Computed values

Ag3Cu3Bi2 (space group Pmm2), biaxially strained by -1.5% in the (001) plane by vdW-DF-cx -> density of states within about 0.2 eV of the Fermi level 0.384 states/eV per atom, energy relative to the unstrained cell 1.035 meV/atom, mean in-plane stress, positive in tension -0.681 GPa
CoNiGeSi (space group P4mm), biaxially strained by -3% in the (100) plane by PBEsol -> density of states within about 0.2 eV of the Fermi level 0.520 states/eV per atom, mean Fermi velocity 3.205 10⁵ m/s, energy relative to the unstrained cell 11.12 meV/atom, mean in-plane stress, positive in tension -5.129 GPa
MnFePd6 (space group P4/mmm), at the lattice parameters of MnFeNi6 by PBEsol -> density of states within about 0.2 eV of the Fermi level 0.713 states/eV per atom, spin polarisation near the Fermi level -5.51 %, largest spin moment on one atom 3.202 μB
LiPbN (space group P4_2/mmc) by PBE -> density of states within about 0.2 eV of the Fermi level 0.241 states/eV per atom, shear modulus (Hill average) 11.46 GPa, Young's modulus (Hill average) 32.30 GPa, elastic constant C11 100.6 GPa, elastic constant C12 28.83 GPa, elastic constant C13 42.59 GPa